C₉H₆Br₃N (P-1) by r²SCAN+rVV10 → average Bader volume of C 9.7 Å³, average Bader volume of H 6.5 Å³, average Bader volume of N 11.0 Å³, average Bader volume of Br 34.7 Å³
CuAuZn2 (I-4m2) by DFT-r2SCAN → average Bader volume of Cu 12.5 Å³, average Bader volume of Au 19.8 Å³, average Bader volume of Zn 12.0 Å³
rhombohedral Dy₂Zn₁₇ by DFT-r2SCAN → average Bader volume of Dy 17.5 Å³, average Bader volume of Zn 15.1 Å³
Ag₃Ca₂In₂ (C2/m) by DFT-r2SCAN → average Bader volume of Ca 15.5 Å³, average Bader volume of Ag 25.9 Å³, average Bader volume of In 29.9 Å³
Ge₂ScY₂ (Immm) by DFT-r2SCAN → average Bader volume of Y 18.3 Å³, average Bader volume of Sc 16.9 Å³, average Bader volume of Ge 31.2 Å³
GaOSc₃ (Pm-3m) by DFT-r2SCAN → average Bader volume of Sc 12.2 Å³, average Bader volume of Ga 33.3 Å³, average Bader volume of O 11.6 Å³
Np₃O₁₂PaTl₄ (R-3) by r²SCAN+U → average Bader volume of Tl 25.5 Å³, average Bader volume of Pa 15.4 Å³, average Bader volume of Np 15.1 Å³, average Bader volume of O 13.9 Å³
Ga₂SSe (P-3m1) by r²SCAN+rVV10 → average Bader volume of Ga 16.4 Å³, average Bader volume of Se 30.8 Å³, average Bader volume of S 28.7 Å³
CeLaNa₂Sn₂ (P-6m2) by DFT-r2SCAN → average Bader volume of Na 11.0 Å³, average Bader volume of La 27.8 Å³, average Bader volume of Ce 27.3 Å³, average Bader volume of Sn 51.9 Å³
copper antimony disulphide (Pnma) by r²SCAN+rVV10 → average Bader volume of Cu 13.3 Å³, average Bader volume of Sb 23.0 Å³, average Bader volume of S 26.3 Å³
As₆Ir₂Ni₄Sr₃ (Immm) by DFT-r2SCAN → average Bader volume of Sr 18.8 Å³, average Bader volume of Ni 13.3 Å³, average Bader volume of Ir 21.8 Å³, average Bader volume of As 22.2 Å³
MgNi₄Zn₅ (P4/mmm) by DFT-r2SCAN → average Bader volume of Mg 6.2 Å³, average Bader volume of Ni 12.3 Å³, average Bader volume of Zn 14.1 Å³
F₁₀RaSe₂ (C2/c) by r²SCAN+rVV10 → average Bader volume of Ra 26.1 Å³, average Bader volume of Se 11.7 Å³, average Bader volume of F 13.8 Å³
BeGeZr (P6₃/mmc) by DFT-r2SCAN → average Bader volume of Zr 14.8 Å³, average Bader volume of Be 4.1 Å³, average Bader volume of Ge 26.5 Å³
Zr6RhSe2 (P-62m) by DFT-r2SCAN → average Bader volume of Zr 17.7 Å³, average Bader volume of Rh 24.8 Å³, average Bader volume of Se 24.5 Å³
CaHfIr₂Sc (I-4m2) by DFT-r2SCAN → average Bader volume of Ca 14.6 Å³, average Bader volume of Sc 11.2 Å³, average Bader volume of Hf 16.5 Å³, average Bader volume of Ir 33.1 Å³
AsCaNNi₂ (Cmcm) by DFT-r2SCAN → average Bader volume of Ca 11.9 Å³, average Bader volume of Ni 12.1 Å³, average Bader volume of As 19.1 Å³, average Bader volume of N 13.3 Å³
r-boron nitride by r²SCAN+rVV10 → average Bader volume of B 1.9 Å³, average Bader volume of N 15.8 Å³
Cl₆GeMnTl (P312) by r²SCAN+U+rVV10 → average Bader volume of Tl 32.6 Å³, average Bader volume of Mn 11.2 Å³, average Bader volume of Ge 12.2 Å³, average Bader volume of Cl 31.1 Å³
RbCrP2SeS6 (C2) by r²SCAN+rVV10 → average Bader volume of Rb 28.2 Å³, average Bader volume of Cr 9.9 Å³, average Bader volume of P 11.0 Å³, average Bader volume of Se 28.9 Å³, average Bader volume of S 29.5 Å³
Dion–Jacobson LaNb₂O₇Rb (Imma) by DFT-r2SCAN → average Bader volume of Rb 27.7 Å³, average Bader volume of La 17.2 Å³, average Bader volume of Nb 9.3 Å³, average Bader volume of O 14.9 Å³
Zr3As2P (P-3m1) by DFT-r2SCAN → average Bader volume of Zr 14.2 Å³, average Bader volume of As 26.1 Å³, average Bader volume of P 23.7 Å³
CrSnSe3 (R-3) by DFT-r2SCAN → average Bader volume of Cr 10.9 Å³, average Bader volume of Sn 21.2 Å³, average Bader volume of Se 28.9 Å³
Al₂AuCu₅ (Pbam) by DFT-r2SCAN → average Bader volume of Cu 13.4 Å³, average Bader volume of Au 21.7 Å³, average Bader volume of Al 7.4 Å³
MgPt₄Si₃Y₂ (P-4m2) by DFT-r2SCAN → average Bader volume of Y 15.1 Å³, average Bader volume of Mg 5.3 Å³, average Bader volume of Pt 25.6 Å³, average Bader volume of Si 13.1 Å³
Co₂RhSe₁₂Ta₄ (C2/m) by r²SCAN+rVV10 → average Bader volume of Co 11.1 Å³, average Bader volume of Rh 18.2 Å³, average Bader volume of Ta 13.0 Å³, average Bader volume of Se 25.8 Å³
AuBi₃ (P2₁/m) by r²SCAN+rVV10 → average Bader volume of Au 24.7 Å³, average Bader volume of Bi 29.8 Å³
magnesium indium telluride (I-42m) by r²SCAN+rVV10 → average Bader volume of Mg 7.7 Å³, average Bader volume of In 24.5 Å³, average Bader volume of Te 47.2 Å³
KLiS (P63/mmc) by DFT-r2SCAN → average Bader volume of K 21.5 Å³, average Bader volume of Li 4.1 Å³, average Bader volume of S 42.6 Å³
Co₂Ga₃Hf (P6/mmm) by DFT-r2SCAN → average Bader volume of Hf 15.5 Å³, average Bader volume of Co 13.5 Å³, average Bader volume of Ga 14.0 Å³
TaNb4Ga3 (I4/mcm) by DFT-r2SCAN → average Bader volume of Ta 16.6 Å³, average Bader volume of Nb 16.5 Å³, average Bader volume of Ga 17.3 Å³
Cs2In2Cl5 (Imma) by r²SCAN+rVV10 → average Bader volume of Cs 40.8 Å³, average Bader volume of In 28.5 Å³, average Bader volume of Cl 33.3 Å³